Calculated properties

formula, symmetry, functional, net magnetization [μB per atom]
CoGaIO6, P-31c, r2SCAN, 0.00